compound, space group, case, method, theoretical energy band gap [eV]
HfCl4, I-42m, on the lattice of TiCl4, rVV10, 4.36